Simulation summary

Task: estimate the DFT (LDA) result for vaterite calcium carbonate (Ama2 model) (remark: doubtful: it includes the strain energy of another functional's geometry).
Answer: formation energy -2.47 eV per atom
Experimentally, CaCO3 (calcite, R-3c) has a formation enthalpy of -1206 kJ/mol (298 K).

Task: estimate the PET-OMAD-S (machine-learned potential) result for rock-salt ZrN (space group Fm-3m) (+2% biaxial strain in the (001) plane).
Answer: energy relative to the unstrained cell 15.99 meV/atom and mean in-plane stress, positive in tension 10.42 GPa

Q: What does MACE-MPA-0 (machine-learned potential) give for molybdenum mononitride (space group P6₃/mmc) ((0001) plane strained biaxially by +1%)?
A: The energy relative to the unstrained cell is 4.771 meV/atom and the mean in-plane stress, positive in tension is 7.495 GPa.

Q: What does SevenNet-l3i5 (machine-learned potential) give for LiLaHfTiO6 (space group F-43m) (remark: without LO-TO splitting)?
A: The highest zone-center phonon is 867 cm⁻¹.

Q: What does DFT-PBE give for TiNbO4 (space group I-4m2) (+2.25% shear strain between [100] and [001])?
A: The calculated band gap is 0.00 eV.

Q: What does DFT-PBE give for lithium hexafluorophosphate (space group R3̄)?
A: The lattice constant a is 5.066 Å, the lattice constant c is 12.82 Å, the density is 2.656 g/cm³, the mean distance to the nearest neighbour is 1.688 Å, the shortest distance from P to its first shell of neighbours is 1.633 Å and the longest distance from P to its first shell of neighbours is 1.633 Å.
As measured, it has a = 4.932, c = 12.65 Å (rhombohedral, hexagonal axes) and a density of 2.84 g/cm³.

Q: What does mBJ give for scandium orthotantalate (space group P2₁) (at the lattice parameters of YTaO₄) (remark: doubtful)?
A: The hole mass (harmonic mean over directions) is 3.443 m_e.

Q: What does r²SCAN0 give for RbZn2AsSe (space group I-4m2)?
A: The calculated smallest direct gap is 1.329 eV.

Q: What does DFT-PBEsol give for CoFeNiPt (space group Pmmm) (uniaxial [010] strain of -1%)?
A: The density of states within about 0.2 eV of the Fermi level is 0.715 states/eV per atom, the spin polarisation near the Fermi level is -40.54 %, the largest spin moment on one atom is 2.838 μB, the energy relative to the unstrained cell is 0.675 meV/atom and the uniaxial stress, positive in tension is -1.718 GPa.

Task: estimate the PET-OMat-S (machine-learned potential) result for Mo₂Ta₂W (space group Fmmm) ((001) plane strained biaxially by -1.5%).
Answer: volume 16.5 Å³ per atom

Task: estimate the MACE-MPA-0 (machine-learned potential) result for PbSi2Ge3 (space group I-4m2).
Answer: bulk modulus 52 GPa

Task: estimate the DFT-PBEsol result for AlGa₄N₅ (space group R3̄m).
Answer: density 6.795 g/cm³, mean distance to the nearest neighbour 2.087 Å, lattice constant a 2.961 Å, lattice constant c 36.29 Å and mean distance from the Ga site to its 6 nearest neighbours 2.104 Å

Task: estimate the DFT-r2SCAN result for Al₄CN₃Ti₈ (space group P3̄m1) ((0001) plane strained biaxially by -2%).
Answer: strain normal to the (0001) plane 1.160 %

Q: What does revPBE give for FePd₃ (space group P4/mmm) (at the lattice parameters of FeCo₃)?
A: The density of states within about 0.2 eV of the Fermi level is 0.902 states/eV per atom, the mean Fermi velocity is 4.316 10⁵ m/s, the spin polarisation near the Fermi level is 18.54 % and the largest spin moment on one atom is 2.345 μB.
In experiments on unstrained FePd3 (Cu3Au type, Pm-3m), the ordered moment is 2.7 μB (for Fe).

Q: What does WC give for IMn₂P (space group P6̄m2) (remark: not the ground state)?
A: The magnetic moment is 1.90 μB per atom.

Task: estimate the DFT (LDA) result for Cs2Te3 (space group Cmc21).
Answer: calculated smallest direct gap 0.479 eV

Task: estimate the revPBE+D3(BJ) result for theta-aluminium oxide ((001) plane strained biaxially by +2%).
Answer: hole mass (harmonic mean over directions) 4.015 m_e, energy relative to the unstrained cell 9.294 meV/atom and mean in-plane stress, positive in tension 7.853 GPa

Q: What does DFT-r2SCAN give for BaCaHf2O6 (space group P4/mmm)?
A: The electron effective mass is 0.49 electron masses.

Task: estimate the HSE06@PBE result for a 2D sheet of antimony(III) selenide (remark: doubtful: the step to a band edge, which was taken from another method's bands, may not hold here).
Answer: calculated smallest direct gap 1.347 eV

Task: estimate the vdW-DF-cx result for palladium ditelluride (space group Pbca) (remark: doubtful: it includes the strain energy of another functional's geometry).
Answer: formation energy -0.26 eV per atom
When PdTe2 (P-3m1) is measured, the formation enthalpy is -75.75 kJ/mol (298.15 K, solution calorimetry).

Task: estimate the DFT-PBE result for Ba₂Cl₄CuI₂ (space group I4/mmm).
Answer: magnetic moment 0.03 μB per atom

Q: What does r²SCAN+D3(BJ) give for MoS₃SeW (space group P3m1)?
A: The lattice constant a is 3.200 Å, the lattice constant c is 12.54 Å, the density is 6.798 g/cm³, the mean distance to the nearest neighbour is 2.425 Å, the shortest distance from S to its first shell of neighbours is 2.399 Å and the longest distance from S to its first shell of neighbours is 2.412 Å.

Q: What does DFT-PBE give for copper (space group Fm3̄m)?
A: The density of states within about 0.2 eV of the Fermi level is 0.305 states/eV per atom and the energy relative to the P63/mmc structure is -4.05 meV/atom.

Task: estimate the DFT-PBE result for HgMg₃Se₄ (space group Pm).
Answer: hole mass (harmonic mean over directions) 0.390 m_e